We ran r²SCAN+rVV10 on P21/c-HfO₂ (epitaxially strained to the (111) plane of the polar phase at +3% biaxial strain, in its own lowest-energy orientation) and found that its average transverse effective charge Z*T of Hf is 5.15 e and its average transverse effective charge Z*T of O is -2.58 e. We ran r²SCAN+rVV10 on P21/c-Hf₀.₅Zr₀.₅O₂ (epitaxially strained to the (101) plane of the polar phase at -2% biaxial strain, in its own lowest-energy orientation, single Hf₁₆Zr₁₆O₆₄ SQS) (remark: the monoclinic phase is strongly distorted) and found that its average transverse effective charge Z*T of Hf is 5.27 e, its average transverse effective charge Z*T of Zr is 5.34 e and its average transverse effective charge Z*T of O is -2.65 e.